DFT results

## Mo3Si (space group Pm-3n), randomly placed Cl atoms on Mo sites, 6.2 per 100 lattice sites, or 8% of the Mo sites
GGA-PBEsol results
remark: many defects may have changed form on relaxing
shortest distance from Cl to the nearest Cl: 2.56 Å
shortest distance from Cl to the nearest Si: 2.41 Å
shortest distance from Cl to the nearest Mo: 2.33 Å
shortest distance from Si to the nearest Si: 3.73 Å
shortest distance from Si to the nearest Mo: 2.44 Å
shortest distance from Mo to the nearest Mo: 2.36 Å